- Li1 O5 Si1 Ta1 (P2₁/c, No. 14): DFT-r2SCAN modulus of elasticity in shear 66 GPa, Young's modulus 171 GPa
- B10 C10 Sr4 Th1 (P4/m, No. 83): DFT-PBEsol modulus of elasticity in shear 108 GPa, Young's modulus 262 GPa